DFT results

crystal & space group & system & measured & functional & remark & result \\
\hline
RuCo2NiSi8 & C2/m & -2% biaxial strain in the (100) plane & - & GGA-PBEsol & - & DOS within ~0.4 eV of E_F 0.349 states/eV per atom; strain energy 9.946 meV per atom; average in-plane stress (σ_xx + σ_yy)/2 (tensile > 0) -5.964 GPa \\
Cu₂In₂S₃Se & #5 & uniaxial strain ε = +0.5% along [010] & CuInS1.5Se0.5 (alloy, I-42d): band gap = 1.3 eV (film, spray pyrolysis) & r²SCAN & - & calculated VBM–CBM gap 0.28 eV \\
Pb2TiSnO6 & I4mm & - & - & LDA & - & calculated VBM–CBM gap 2.41 eV \\
CoCu₃ & #187 & - & - & GGA-PBEsol & - & net spin moment 0.39 Bohr magnetons per atom \\
ScAlO₃ & #160 & - & - & SevenNet-0 (machine-learned potential) & without LO-TO splitting & highest Γ-point phonon frequency 671 cm⁻¹ \\
TiMo & #166 & - & - & MACE-MPA-0 (machine-learned potential) & - & total energy with respect to the Cmmm structure 226.3 meV per atom \\
TaMoSe₂Te₂ & #187 & uniaxial strain ε = +2.4% along [11̄00] & - & rev-vdW-DF2 & - & mean atomic volume 23.8 Å³ per atom \\
YbZnS₂ & #166 & - & - & GGA-PBE & 4f levels left out & m_h* (harmonic average over directions) 0.512 m_e \\
Al₃B₅N₈ & #25 & under 2 GPa & - & GLLB-SC & - & electron effective mass m* 0.57 m_e \\
Li₂NbOsS₆ & #148 & - & - & GGA-PBEsol & - & DOS within ~0.2 eV of E_F 0.716 states/eV per atom \\
Sc3AlN4 & Pm-3m & - & - & SevenNet-0 (machine-learned potential) & - & bulk modulus B 215 GPa \\
V₃Se₄ & #12 & - & - & GGA-PBEsol & - & net spin moment 0.28 Bohr magnetons per atom \\
InGa4AlN6 & P3m1 & -3% uniaxial strain along [0001] & - & GGA-PBEsol & - & avg. transverse strain ε_T 0.720 % \\
CdAs & P63/mmc & - & - & LAK & doubtful: it includes the strain energy of another functional's geometry & formation energy per atom 0.19 eV/atom \\
alpha-quartz SiO₂ & - & -1.5% (112̄0) biaxial strain & - & PBE+D3(BJ) & - & strain energy 1.956 meV per atom; average in-plane stress (σ_xx + σ_yy)/2 (tensile > 0) -1.709 GPa \\
Ni₂GaBi & #31 & uniaxial strain ε = +0.75% along [001] & - & SevenNet-l3i5 (machine-learned potential) & - & mean atomic volume 16.1 Å³ per atom \\